diamond cubic silicon (space group Fd-3m), scandium interstitial defect, charge +2, spin 1/2, about C3v symmetry, nucleus: Si with 4 Si at 2.35 to 2.36 Å, 4.55 Å from the atom with the most spin, mean of 3 alike | DD-PBE0 on HSE06 geometries (remark: rough, as it's sensitive to the k-mesh; the isotropic part lacks core polarization) | isotropic ²⁹Si hyperfine coupling a -11.0 MHz | axial ²⁹Si hyperfine coupling b (A∥ = a + 2b) -0.28 MHz